First-principles data

* Mg₃Tm [P6₃/mmc]: DFT (PBE) elastic shear modulus 17 GPa, E 44 GPa
* Cu₂HfTe₄Tl₂ [C222]: r2SCAN+rVV10 elastic shear modulus 14 GPa, E 36 GPa
* ZrNi2Be2Si [P-62m]: r2SCAN meta-GGA elastic shear modulus 81 GPa, E 209 GPa
* stannite-type copper zinc tin sulphide: r2SCAN meta-GGA elastic shear modulus 32 GPa, E 84 GPa